Simulation summary

Si$_\text{i}$ in C-type scandium sesquioxide was studied in DFT-HSE06 (remark: a lower state may be missing; the host's gap may be too narrow; this method missed its lab check), where its transition level (+4/+2) above E$_v$ equals 3.80 eV, its transition level (+4/+2) below E$_c$ equals 1.92 eV, its transition level (+2/0) above E$_v$ equals 4.57 eV, its transition level (+2/0) below E$_c$ equals 1.15 eV, its transition level (0/-2) above E$_v$ equals 5.00 eV and its transition level (0/-2) below E$_c$ equals 0.71 eV.

Within CCSD(T)//ωB97X-D3(BJ), the gas-phase dissociative electron attachment e⁻ + IrMeF → IrMe⁻ + F (remark: not checked against measurements; a ground state's spin is unsure) is found to have a thermochemical onset at 0 K of 2.85 eV.

Within one-shot HSE06 on r2SCAN+rVV10 orbitals and geometries, a freestanding (110)-oriented HfO$_2$ thin film 12 cation layers thick, cut from the ferroelectric orthorhombic Pca2_1 phase (polar axis c, bare) (remark: not checked against measurements; the k-mesh can miss a band edge) is found to have an ionisation potential averaged over the two faces of 6.60 eV, a mean electron affinity of the two faces of 1.38 eV and a calculated band gap E$_g$ (counting any surface states) of 5.2 eV.

Within r2SCAN+rVV10, bis(ethylbenzene)molybdenum adsorbed on a full inhibitor layer of acetylacetone (enol) (bound by Hacac → C5H7O2* + ½ H2; 3.4 per nm²), less one molecule per cell, on bare TiN(100) (1.78 nm² cell) (remark: not checked against measurements; its electronic state is in doubt) is found to have an adsorption energy for molecular (undissociated) adsorption, negative if favorable of -0.74 eV.

Within transition-state theory on r2SCAN+rVV10 with PBEsol's prefactor, a single Mo adatom on Ru(1 ML, pseudomorphic)/Rh(111) (remark: not checked against measurements; the program warned about an electronic state; the slab's magnetism may be an artefact; the added element's arrangement is assumed) is found to have a per-path rate constant for hopping in the lowest-barrier direction at 25 °C of 9500 s⁻¹, a per-path rate constant for hopping in the lowest-barrier direction at 100 °C of 470000 s⁻¹, a per-path rate constant for hopping in the lowest-barrier direction at 250 °C of 4.1e+07 s⁻¹ and a per-path rate constant for hopping in the lowest-barrier direction at 400 °C of 4.8e+08 s⁻¹.

Within rev-vdW-DF2, Al(acac)(CH3) adsorbed on Al-terminated θ-CuAl2(001) (acac: acetylacetonate) (remark: this method missed its lab check) is found to have a formation energy referenced to solid Al and gas-phase CH$_4$, H$_2$O and H$_2$ of 2.39 eV.

V_O with 2 added H near the a-HfO$_2$/a-InGaZnO$_4$ interface (2.4 Å into the amorphous InGaZnO4 from interface 1) was studied in HISS (remark: one site in one model; includes a wider rearrangement of the stack; a lower structure may be missing; the passivant doesn't stay bonded at the defect; not checked against measurements), where its energy of reaction for passivation, atoms referenced to H$_2$ molecules, Fermi energy at midgap of a-InGaZnO$_4$ (negative = exothermic) equals -4.06 eV.

The reaction Si-N + HF → Si-F + H-N of one molecule with one Si-N bond in hydrogenated amorphous silicon carbonitride (SiCN:H) with 21% H (modelled as Si46N32C26H28) (lowest found in a search over such bonds) was studied in PBE0-D3(BJ) on r2SCAN+rVV10 geometries (remark: the same calculation in r2SCAN+rVV10 missed its lab check on reaction energies; the glass is a bond-switching model; this glass's gap and easiest reactions may be those of defects), where its ΔE$_r$ with respect to the isolated gas molecule and the empty glass host (exothermic if < 0) equals -2.07 eV.